Fe-Pd-Ni compound Fe4Pd4Ni [I4/mmm, #139], (100) facet, 8.0 Å film; EAM (force field); surface energy per unit area 1.9 J/m2